DFT results

Within r2SCAN, Zr6ZnP2 [P-62m, no. 189] is found to have a V/N of 19.2 Å^3/atom.

Within vdW-DF-C09, ZrRh2Ga [I4/mmm] is found to have a V/N of 15.4 Å^3/atom.

Within r2SCAN, Hf2ZrCrN2 [Amm2, no. 38] is found to have a V/N of 14.3 Å^3/atom.

MgMn2Au2Sn [Imm2] was studied in r2SCAN+rVV10 (remark: not the ground state), where its V/N equals 18.7 Å^3/atom.

Within HSE06, KTlCu4Nb2S8 [Pm] is found to have a V/N of 24.7 Å^3/atom.

Within PBEsol, FeMo3Al2 [P3m1, no. 156] (remark: not the ground state) is found to have a V/N of 14.3 Å^3/atom.

Within MACE-MPA-0 (machine-learned potential), LiBa2TiO6 [Fm-3m, no. 225] is found to have a V/N of 13.8 Å^3/atom.

Within WC, Zn2CdSe3 [Cmc21, no. 36] is found to have a V/N of 24.6 Å^3/atom.

chalcopyrite ZnSnP2 (uniaxial [001] strain of +1.6%) was studied in PET-OMat-S (machine-learned potential), where its V/N equals 23.3 Å^3/atom.

BaScPdCd [R3m, no. 160] was studied in MACE-MPA-0 (machine-learned potential), where its V/N equals 30.0 Å^3/atom.

Within PBEsol, Cu2SiSTeSe [P21, no. 4] is found to have a V/N of 20.6 Å^3/atom.

ScTiZr6Cu4 [I4mm, no. 107] (+2.4% equibiaxial strain in (001)) was studied in r2SCAN, where its V/N equals 19.1 Å^3/atom.